## CdHgSTe (R3m, rhombohedral), under 0.5 GPa pressure
DFT-PBEsol results
lattice constant a: 4.344 Å
lattice constant c: 21.39 Å
density: 6.736 g/cm³
mean distance to the nearest neighbour: 2.605 Å
shortest distance from S to its first shell of neighbours: 2.536 Å
longest distance from S to its first shell of neighbours: 2.591 Å

## Ge5Sn3 (P3m1, trigonal), biaxial ε∥ = -2%, (11-20) plane
DFT-PBE results
lattice constant a: 4.255 Å
lattice constant c: 13.88 Å
density: 5.403 g/cm³
mean distance to the nearest neighbour: 2.552 Å
shortest distance from Ge to its first shell of neighbours: 2.459 Å
longest distance from Ge to its first shell of neighbours: 2.659 Å

## Pt2ZrSe6 (P-3m1, trigonal), biaxial ε∥ = -1.2%, (0001) plane
rev-vdW-DF2 results
lattice constant a: 3.715 Å
lattice constant c: 16.59 Å
density: 7.999 g/cm³
mean distance to the nearest neighbour: 2.578 Å
shortest distance from Pt to its first shell of neighbours: 2.518 Å
longest distance from Pt to its first shell of neighbours: 2.527 Å

## Ge2Si5C5 (Cm), at 8 GPa
DFT (r2SCAN) results
remark: doubtful: the cells may differ in a second way, such as a distortion that only some of them made, so their differences needn't come from the stated change
lattice constant a: 17.79 Å
lattice constant b: 2.602 Å
lattice constant c: 6.506 Å
density: 3.889 g/cm³
shortest distance from Si to its first shell of neighbours: 1.792 Å
longest distance from Si to its first shell of neighbours: 2.602 Å

## zinc blende gallium monoarsenide, under 3 GPa pressure
DFT-PBEsol results
lattice constant a: 5.587 Å
density: 5.509 g/cm³
mean distance to the nearest neighbour: 2.419 Å
experimental value: GaAs (F-43m) at ambient pressure: density 5.31 g/cm³ (crystalline); GaAs (zincblende, F-43m) at ambient pressure: a = 5.654 Å

## VTi2HfO8 (Cmmm, orthorhombic)
DFT (LDA) results
lattice constant a: 6.483 Å
lattice constant b: 6.504 Å
lattice constant c: 5.932 Å
density: 6.017 g/cm³
mean distance to the nearest neighbour: 1.927 Å
shortest distance from V to its first shell of neighbours: 1.884 Å

## CdPbGeS4 (I-4, tetragonal), biaxial ε∥ = +2.4%, (001) plane
DFT-PBEsol results
lattice constant a: 6.711 Å
lattice constant c: 8.474 Å
density: 4.529 g/cm³
mean distance to the nearest neighbour: 2.365 Å
shortest distance from Cd to its first shell of neighbours: 2.525 Å
longest distance from Cd to its first shell of neighbours: 2.525 Å

## GaInO3 (R3c, rhombohedral), uniaxial strain ∥ [11-20]: +0.8%
DFT-PBEsol results
lattice constant a: 5.259 Å
lattice constant c: 13.77 Å
density: 6.984 g/cm³
mean distance to the nearest neighbour: 1.979 Å
shortest distance from Ga to its first shell of neighbours: 1.943 Å
longest distance from Ga to its first shell of neighbours: 2.113 Å